1. additional iridium atom in the amorphous Ti47N33O20 matrix, optimized from starting points in the largest free-volume pockets, avg. over sites: PBEsol on r²SCAN geometries (remark: not checked against measurements; a learned potential made the glass) insertion energy relative to bulk Ir 1.17 eV